Calculated properties

Li at an interstitial site in AlN (Δμ_i = 0 for all elements, relative to the elemental phases) was studied in rev-vdW-DF2 with HSE06 band edges (remark: a lower state may be missing; not checked against measurements), where its formation energy (E_F = E_g/2) equals 1.37 eV and its lowest-formation-energy charge state at midgap equals 1 e.
Within HSE06 on r2SCAN geometries, an O atom (bonded to 2 In and 1 Ga; 2.77 Å from the defect) at an O vacancy holding one H (charge +1; as H on metal; the missing O was bonded to 3 In; nearest metals In at 2.0 Å, In at 2.1 Å, In at 2.3 Å, Zn at 3.1 Å and In at 3.1 Å) in amorphous InGaZnO4 (a-InGaZnO4) (remark: such values missed their lab check; a learned potential made the glass) is found to have an electric quadrupole coupling constant C_Q of the O-17 nucleus of 5.12 MHz.
Within scalar-relativistic r2SCAN, an isolated pair of neutral Ti and Nb atoms (lowest electronic state found) is found to have a highest occupied one-electron energy level at an internuclear separation of 2 Å of -3.73 eV.
Within HSE06, wz-Al0.75Sc0.25N:Ca,Hf with 2.08% Ca and 2.08% Hf as percentages of all cation sites (cell and ions relaxed to zero stress, one Al34Sc12HfCaN48 SQS cell, single ferroelectric domain) (remark: the same calculation in r2SCAN+rVV10 missed its lab check) is found to have a 33 component of the piezoelectric strain tensor d of 15.7 pm/V, a 31 component of the piezoelectric strain tensor d of -5.8 pm/V, a 15 component of the piezoelectric strain tensor d of -2.8 pm/V and an effective d33,f of a film clamped by its substrate, along c of 9.38 pm/V.
A native O interstitial complexed with a native O interstitial in α-Al2O3 (charge -2, atom: O with 4 Al at 1.86 to 1.91 Å and 5 O at 2.22 to 2.39 Å, part of the defect) was studied in r²SCAN, where its ground-state Bader charge of O equals -1.65 e and its change in O Bader charge relative to the perfect crystal equals 0.02 e.
Within PBEsol, B7WY3 [Cmcm] (r²SCAN meta-GGA geometry, axes labelled b, c, a from longest to shortest) is found to have a (ρ₀λ)_a, constant mean free path of 54.1 ×10⁻¹⁶ Ω m², a ρ₀λ product along b (constant mean free path approximation) of 80.3 ×10⁻¹⁶ Ω m², a ρλ along the c axis at constant λ of 74.1 ×10⁻¹⁶ Ω m² and a ρλ (constant λ, from direction-averaged σ) of 67.5 ×10⁻¹⁶ Ω m².
Within r2SCAN-D4/SMD//B3LYP-D4 with 12 explicit outer waters, the aqueous equilibrium [Zr(OH)4(H2O)2] + HCO3⁻ + H⁺ ⇌ [Zr(CO3)(OH)2(H2O)3] + H2O (ligand, in any protonation state: carbonate) (remark: not checked against measurements, and ωB97M-V/SMD's mean absolute error on binding constants is 1.8 log units) is found to have a base-10 logarithm of the equilibrium constant at 25 °C of 10.8.
Within r2SCAN+rVV10, the reaction MeSH → SMe* + H* (by S-H scission, opening one of the surface's Si-N bonds; MeSH = methanethiol) on amorphous Si3N4 with 4.3 NH2 and 4.3 NH per nm² (1.16 nm² cell) (remark: this method missed its lab check on barriers; its edge-sharing tetrahedra may be unusually reactive; one patch of a glass that a learned potential made; the slab has a lower form) is found to have a ΔE‡ (from the adsorbed state) of 0.70 eV and an E_TS − E(separated reactants) of 0.09 eV.
the gas-phase dissociation ZrCl2(NMe2) → ZrCl(NMe2) + Cl was studied in r2SCAN-D4//ωB97X-D3(BJ) (remark: not checked against measurements; a ground state's spin is unsure), where its bond strength (BDE, 0 K) equals 5.42 eV.
polar orthorhombic (Pca21) HfO2 with Nb on 3.12% of the cation sites and N on 1.56% of the anion sites (stress-free, one quasi-random Hf31NbO63N cell, uniform polarization reversal with the polar and spacer layers swapping roles) was studied in r²SCAN (remark: not checked against measurements; another path to the same state is lower), where its polarisation switching barrier equals 60.0 meV per formula unit.
HCHO* dissociation to HCO* + H* on the CoSi2(110) surface exposing both Co and Si was studied in r2SCAN+rVV10//rev-vdW-DF2 (remark: not checked against measurements), where its reaction energy E_rxn, non-interacting separate adsorbates equals 0.55 eV.
Within r²SCAN, Ca on C's site in C [Fd-3m] (charge -1, 1 unpaired electron) is found to have a d(Ca–C) for the 2 closest C atoms of 1.90 Å, a radial force constant k_r between Ca and each of its 2 nearest C neighbours of 25.4 eV/Å², a d(Ca–C) for the 3rd–4th nearest C atoms of 2.03 Å and a Ca–C bond-stretching force constant k (3rd–4th closest C atoms) of 20.8 eV/Å².
An O atom (bonded to 2 Ga and 1 Zn; 2.73 Å from the defect) at interstitial H (charge +1; as a hydroxyl; nearest metals Zn at 2.4 Å, Ga at 2.4 Å, Ga at 2.5 Å, Ga at 2.5 Å and Zn at 2.6 Å) in a-InGaZnO (In:Ga:Zn = 1:3:6) was studied in HSE06 on r2SCAN geometries (remark: such values missed their lab check; a learned potential made the glass; includes a lasting rearrangement of the glass), where its electric quadrupole coupling constant C_Q of the O-17 nucleus equals 4.64 MHz.
The intrinsic-type stacking fault on the (111) plane of AsB [F-43m] (electron concentration 10×10²⁰ cm⁻³) was studied in r²SCAN, where its expansion normal to the fault plane equals 0.02 Å.
Within LAK + Landauer transport, interstitial N at the 52.2° Σ75 asymmetric GB in bcc Mo with (3 -4 0)/(2 -11 10) planes (site at rank 1 of 147 in descending stability according to a machine-learned interatomic potential, solute atoms per area 0.67 nm⁻²) (remark: the same calculation in r2SCAN missed its lab check on pure metals' clean boundaries) is found to have a ΔRA relative to the clean boundary of 0.024 fΩ m², a resistance–area product (RA) of 1.02 fΩ m², a mean electron reflectivity seen from the (3 -4 0) grain of 54.1 %, a mean electron reflectivity seen from the (2 -11 10) grain of 53.4 % and a ballistic Landauer conductance per unit area of 0.5257 ×10¹⁵ S/m².
inward diffusion of H at the Sc-terminated ScSi(010) surface (axes c < a < b, 1.7 H atoms/nm², from its most stable site up to 2.15 Å deep to that 2.15 to 4.3 Å deep) was studied in rev-vdW-DF2 (remark: not checked against measurements; run without spin, though it may be magnetic), where its overall electronic energy barrier (w/o ZPVE) equals 0.28 eV, its zero-point energy correction to the barrier equals -0.02 eV and its rate prefactor ν at 300 °C equals 8.9e+12 s⁻¹.
Substitutional Ti on the C site in 4H-CSi (4H phase, off-center Ti_C(h) in the +2 charge state, akin to a vacancy-interstitial complex) was studied in HSE06 (remark: from a small supercell, whose images affect the defect strongly), where its Ti–C distance (3rd to 4th nearest C among the neighbors of Ti and of its initial site) equals 2.41 Å, its Ti–C stretching force constant for the 3rd to 4th nearest C among the neighbors of Ti and of its initial site equals 2.2 eV/Å², its d(Ti–Si) for the 4th–5th nearest Si atoms among those neighbouring Ti or its original site equals 2.42 Å, its Ti–Si stretching force constant for the 4th to 5th nearest Si among the neighbors of Ti and of its initial site equals 8.2 eV/Å², its Ti–Si distance (6th nearest Si among the neighbors of Ti and of its original site) equals 3.28 Å and its Ti–Si stretching force constant for the 6th nearest Si among the neighbors of Ti and of its initial site equals -1.1 eV/Å².
Within r²SCAN, an In atom (neighbours O at 2.04, 2.04, 2.13, 2.15 and 2.59 Å; nearest metal In at 3.12 Å; 3.61 Å from the defect) at an O vacancy holding one H (charge 0; as H on metal; the missing O was bonded to 2 In and 1 Zn; nearest metals Zn at 1.8 Å, In at 2.1 Å, In at 2.4 Å, Zn at 2.9 Å and Ga at 3.6 Å) in amorphous In-Ga-Zn oxide (In:Ga:Zn = 2:1:2) (remark: not checked against measurements; a learned potential made the glass; this method's Ga and In couplings were 30 to 70% too small in two measured radicals; the isotropic part lacks core polarization; this form is never the stable one in HSE06) is found to have an isotropic hyperfine constant A_iso of ¹¹⁵In of -25.7 MHz, a principal value of A(¹¹⁵In) with the smallest magnitude of -24.0 MHz, a middle eigenvalue of the In-115 hyperfine matrix (ordered by magnitude) of -26.4 MHz and an A_max(¹¹⁵In) (hyperfine principal value of largest magnitude) of -26.8 MHz.
Au2Y3 [P4/mbm] (at the r2SCAN equilibrium geometry) was studied in HSE06, where its (ρ₀λ)_a, constant mean free path equals 29.3 ×10⁻¹⁶ Ω m², its ρλ along the c axis at constant λ equals 20.0 ×10⁻¹⁶ Ω m² and its ρλ (constant λ, from direction-averaged σ) equals 25.3 ×10⁻¹⁶ Ω m².
Within harmonic transition-state theory on RPBE//rev-vdW-DF2, the reaction CH3CCH2* → CH3CCH* + H* on W(110) (remark: the saddle is mainly another motion than the bond's breaking) is found to have a log₁₀ of the forward rate constant k_f (s⁻¹) at 200 °C of 12.9, a log₁₀ of the forward rate constant k_f (s⁻¹) at 300 °C of 13.0, a log₁₀ of the forward rate constant k_f (s⁻¹) at 400 °C of 13.0 and a log10 of the reverse rate constant in s⁻¹ at 300 °C, per site at unit coverages of -0.3.
Within PBEsol, the band of the Hf-O stretch of OH bonded to Hf (mixed with the torsion of OH bonded to Hf; one mode per cell) at the reacting site before the step OH* + aniline → NHPh* + H2O on (-111) facet of monoclinic HfO2 hydroxylated to 2.3 terminal and 2.3 bridging OH sites per nm² (in-plane cell area of 1.3 nm²) is found to have a mean bond length ⟨r⟩ of the stretching bonds of 2.049 Å.
the reaction Mo(N(CH3)2)2* → Mo(CH3NCH2)(N(CH3)2)* + H* on Si-terminated Mo3Si(110) was studied in RPBE//rev-vdW-DF2 (remark: this method puts whole depositions too far uphill), where its reaction energy E_rxn, non-interacting separate adsorbates equals 0.27 eV.
a Si vacancy near the interface of HfO2/SiO2 on Si0.75Ge0.25(001) strained to Si (1.7 Å into the Si0.75Ge0.25 from interface 1, the upper (001) face of Si0.75Ge0.25 against SiO2, at a site bonded to 1 Ge + 3 Si) was studied in HSE06 (remark: one site in one model), where its total spin magnetization in charge state -1 equals 1 μ_B, its shortest Si···Si separation across the vacancy, charge state -1 equals 3.27 Å and its maximum Hirshfeld spin moment on a single atom (Si), charge state -1 equals 0.32 μ_B.
the aqueous half-reaction [MoO2F3(OH)]²⁻ + H⁺ + e⁻ ⇌ [MoOF3(OH)2]²⁻ was studied in ωB97M-V/SMD//B3LYP-D4 with 12 explicit outer waters (remark: the method's mean absolute error on like measurements is 0.19 V), where its standard-state reduction potential referenced to SHE equals 0.34 V.
Within a collision-limit estimate on ωB97M-V//PBE0-D3(BJ), the gas-phase reaction Ga(NEt2) → Ga + NEt2 (remark: not checked against measurements) is found to have an upper limit of log10 k∞ (k∞ in s⁻¹) at 200 °C of -15.8, an upper limit of log10 k∞ (k∞ in s⁻¹) at 300 °C of -10.1 and an upper limit of log10 k∞ (k∞ in s⁻¹) at 400 °C of -6.1.
Within RPBE ΔSCF on r2SCAN+rVV10 geometries, an N atom (in N2; bonded to N, and to Ru of the surface) of reacted N2O (split into N2 (on Ru) and O (on Al and Ru)) on clean RuAl(110) slab (surface coverage 1.00 nm⁻²) (remark: its lab check passed, but had no case like this; other products may be lower) is found to have a N 1s BE (vs. E_F, one-point calibration to experiment) of 400.15 eV.
Within HSE06-D3(BJ)//r2SCAN+rVV10, the reaction GeH2(g) + Cl* → GeH2Cl* (insertion in a surface bond) at a surface Ge atom on Cl-covered Ge(111) (1.25 nm² cell) (remark: not checked against measurements; other bonds change too) is found to have an energy of adsorption before reaction, with negative values for bound states of -0.97 eV and a reaction energy with the separated reactants as the zero of energy, to the product of -2.39 eV.
interstitial H in a stack of orthorhombic Hf0.5Zr0.5O2 between TiN(111) electrodes with 5.6 more O per nm² (5.6 Å from the electrode's outer plane at interface 1, in the orthorhombic Hf0.5Zr0.5O2, 6.3×10¹³ per cm²) was studied in LAK (remark: one site in one model; the oxide holds a little charge at the Fermi level), where its formal charge state of the defect at the electrode's E_F equals -1 e.
Within HSE06-D3(BJ)//r2SCAN+rVV10, the reaction [C8H18O3P]* + Ru(tmm)(CO)3 → [C8H18O3P]Ru(tmm)(CO)2* + CO (Ru(tmm)(CO)3 = tricarbonyl(trimethylenemethane)ruthenium) at a full inhibitor layer of octylphosphonic acid (bound by OctPO3H2 + OH* → PC8H18O3* + H2O; 0.7 per nm²) on SiOCH, modeled as methylated amorphous SiO2 with 2.8 Si-CH3 and 1.4 OH per nm² (A = 1.45 nm² per cell) (remark: not checked against measurements; one patch of a glass that a learned potential made; the separated products may be too high; the slab may have a lower form) is found to have an energy of the separated products relative to the separated reactants of 1.14 eV.
Within r2SCAN-D4//ωB97X-D3(BJ), the ReI4 + I⁺ + 2e⁻ channel in the electron ionization of gas-phase ReI5 (remark: not checked against measurements; includes a large, rough spin-orbit shift) is found to have a thermodynamic energy threshold E_thr at 0 K of 11.92 eV.
The reaction TiI4 → TiI3* + I* (opening one of the surface's Si-Si bonds) on H-passivated Si(100)-2×1 with each dimer atom bonded to one H (A = 1.18 nm² per cell) was studied in r2SCAN+rVV10, where its length of the new Ti-Si bond in the product equals 2.59 Å and its length of the new I-Si bond in the product equals 2.47 Å.
Within r2SCAN+rVV10, the reaction SiH2Cl2(g) → SiH2Cl* + Cl* (dissociative adsorption; SiH2Cl goes to the Si atom and Cl to the Ga atom) at the two atoms of one dimer (bare Si and bare Ga) on otherwise H-covered Si(001)-2×1 (2.36 nm² cell) is found to have a R(Si-Si) in the transition-state geometry, new bond of 2.74 Å, a transition-state interatomic distance of the Cl–Ga bond made in the reaction of 2.48 Å, a transition-state interatomic distance of the Si–Cl bond broken in the reaction of 2.22 Å and a lower bound on the magnitude of the imaginary frequency at the transition state of 103 1/cm.